Within DFT-r2SCAN, monoclinic Al₅GaS₆ in No. 8 (remark: doubtful: it includes the strain energy of another functional's geometry) is found to have an energy of mixing from GaS and AlS in the C2/m structure of -3.485 meV/atom.